First-principles data

We ran DFT (r2SCAN) on GaOSc2Y (P4/mmm, no. 123) and found that its shear elastic modulus is 59.7 GPa, its E-modulus is 150 GPa, its Poisson's ratio σ is 0.26, its density is 4.93 g/cm³, its inverse volume compressibility is 103 GPa and its universal elastic anisotropy index is 0.21.